Q: What does r²SCAN give for Hf3PbN (space group Cmcm)?
A: The shear modulus is 59 GPa and the Young's modulus is 151 GPa.

Q: What does r²SCAN give for Y$_2$AsO (space group R-3m)?
A: The net magnetic moment is 0.0 μB per atom.

Task: estimate the r²SCAN result for the (210) surface of MoNiB2 (space group Pnma) (no spin).
Answer: surface energy 2.6 J/m²

Task: estimate the BEEF-vdW, on RPBE's structures result for the TiMoGaC(10-10) surface (space group P-3m1).
Answer: adsorption energy of H by BEEF-vdW -0.45 eV, adsorption energy of OH by BEEF-vdW -1.41 eV and adsorption energy of H less that of OH by BEEF-vdW 0.95 eV

Task: estimate the r²SCAN result for the Hf$_2$Fe$_3$Si(11-20) surface (space group P6$_3$/mmc).
Answer: work function 4.1 eV

Q: What does r²SCAN+rVV10 give for the ZrNiPb(110) surface (space group F-43m) (no spin)?
A: The surface energy is 2.0 J/m².

Q: What does r²SCAN give for the Sc$_6$Ni$_2$Ge(111) surface (space group Immm) (no spin)?
A: The work function is 3.5 eV.

Task: estimate the r²SCAN result for TiNbSbO$_6$ (space group P-1).
Answer: depth of the self-trapped electron's level 0.72 eV and electron self-trapping energy 0.28 eV

Task: estimate the r²SCAN+U result for BiSc7Cr8Te8O48 (space group P-1).
Answer: formation energy -2.2 eV per atom

Q: What does r²SCAN give for the GdNi$_2$Ge$_2$(103) surface (space group I4/mmm)?
A: The surface energy is 1.2 J/m².

Task: estimate the r²SCAN+rVV10 result for Nb2B3 (space group Cmcm).
Answer: net magnetic moment 0.0 μB per atom

Q: What does r²SCAN give for the Nb$_5$Ni$_4$P$_4$(231) surface (space group I4/m) (no spin)?
A: The work function is 4.4 eV.

Q: What does r²SCAN+rVV10 give for SrZnBi2 (space group I4/mmm)?
A: The shear modulus is 22 GPa and the Young's modulus is 56 GPa.

Task: estimate the HSE result for GeSi$_3$O$_5$ (space group Cmc2$_1$).
Answer: computed band gap 3.1 eV

Q: What does HSE give for (NO2)7Sb8(PO2)F48 (space group Immm)?
A: The computed band gap is 5.5 eV.

Q: What does r²SCAN give for the ZnHfN$_2$(320) surface (space group Pna2$_1$) (remark: may be polar)?
A: The surface energy is 1.9 J/m².